PBE+D3 predicts that a neutral Al antisite on the Ga site in gallium aluminum arsenide Ga₂AlAs₃ (Imm2) (30-atom cell, μi = μi(pure element)) (remark: doubtful: it includes the strain energy of another functional's geometry) has a defect formation energy of -0.3 eV.
PET-OMAD-S+D3(BJ) (machine-learned potential) gives a neutral Se vacancy (site 2 of 3) in SSeSn (P3m1) (36-atom cell, μi = μi(pure element)) a defect formation energy of 1.5 eV.